Computed values

According to r²SCAN+rVV10, a-Al$_{0.51}$Mg$_{0.29}$Y$_{0.2}$O$_{1.143}$N$_{0.141}$ (remark: a learned potential made the glass; this method failed its lab check; its conductivities tend to be low) has a Allen-Feldman thermal conductivity (600 K) of 1.39 W/(m K). According to r²SCAN+rVV10, amorphous 87.6ZnO-12.4In$_{2}$O$_{3}$ (mol%) (remark: a learned potential made the glass; this method failed its lab check; its conductivities tend to be low) has a Allen-Feldman thermal conductivity (600 K) of 0.835 W/(m K). According to r²SCAN+rVV10, amorphous Hf64Sr22Sc14 oxynitride with 18% N (remark: a learned potential made the glass; this method failed its lab check; its conductivities tend to be low) has a Allen-Feldman thermal conductivity (100 K) of 0.384 W/(m K), a Allen-Feldman thermal conductivity (150 K) of 0.511 W/(m K), a Allen-Feldman thermal conductivity (200 K) of 0.605 W/(m K), a Allen-Feldman thermal conductivity (250 K) of 0.672 W/(m K), a Allen-Feldman thermal conductivity (400 K) of 0.778 W/(m K) and a Allen-Feldman thermal conductivity (500 K) of 0.811 W/(m K). At the r²SCAN+rVV10 level, a-Sb$_{23}$Te$_{77}$ (remark: a learned potential made the glass; this method failed its lab check; its conductivities tend to be low) shows a Allen-Feldman thermal conductivity (600 K) of 0.162 W/(m K). According to r²SCAN+rVV10, amorphous 85TiO$_{2}$–15HfO$_{2}$ (mol%) (remark: a learned potential made the glass; this method failed its lab check; its conductivities tend to be low) has a Allen-Feldman thermal conductivity (600 K) of 1.30 W/(m K). According to r²SCAN+rVV10, a-C$_{58}$H$_{42}$ (2.461 g/cc) (remark: a learned potential made the glass; the glass is under strong stress; this method failed its lab check; its conductivities tend to be low) has a Allen-Feldman thermal conductivity (600 K) of 2.39 W/(m K). According to r²SCAN+rVV10, amorphous Ge38Sb19Se43 (remark: a learned potential made the glass; this method failed its lab check; its conductivities tend to be low) has a Allen-Feldman thermal conductivity (100 K) of 0.157 W/(m K), a Allen-Feldman thermal conductivity (150 K) of 0.167 W/(m K), a Allen-Feldman thermal conductivity (200 K) of 0.171 W/(m K), a Allen-Feldman thermal conductivity (250 K) of 0.172 W/(m K), a Allen-Feldman thermal conductivity (400 K) of 0.175 W/(m K) and a Allen-Feldman thermal conductivity (500 K) of 0.175 W/(m K). According to r²SCAN+rVV10, a-Si$_{77}$H$_{12}$N$_{11}$ (2.346 g/cc) (remark: a learned potential made the glass; this method failed its lab check; its conductivities tend to be low) has a Allen-Feldman thermal conductivity (100 K) of 0.407 W/(m K), a Allen-Feldman thermal conductivity (150 K) of 0.540 W/(m K), a Allen-Feldman thermal conductivity (200 K) of 0.618 W/(m K), a Allen-Feldman thermal conductivity (250 K) of 0.665 W/(m K), a Allen-Feldman thermal conductivity (400 K) of 0.728 W/(m K) and a Allen-Feldman thermal conductivity (500 K) of 0.746 W/(m K).